BaGa$_{4}$Se$_{7}$ (barium gallium selenide) (space group Pc), neutral Se-site vacancy (site 4 of 7), 24-atom host supercell, chemical potentials taken from the elemental phases / r2SCAN (remark: doubtful) / energy of formation: 3.0 eV
monoclinic NaOH (space group P21/m), neutral H vacancy, 24-atom cell, from the pure elements / PBE (remark: doubtful: it includes the strain energy of another functional's geometry) / energy of formation: 2.7 eV
TaWS$_{4}$ (tantalum tungsten sulfide) (space group P$\bar{6}$m2), neutral S-site vacancy (next to 3 Ta), 24-atom host supercell, chemical potentials taken from the elemental phases / r2SCAN (remark: doubtful: it includes the strain energy of another functional's geometry) / energy of formation: 2.7 eV
Hf$_{3}$ZrO$_{8}$ (hafnium zirconium oxide) (space group P2/m), neutral Hf-site vacancy (site 2 of 2), 24-atom host supercell, chemical potentials taken from the elemental phases / PET-OMat-S (machine-learned potential) / energy of formation: 17.0 eV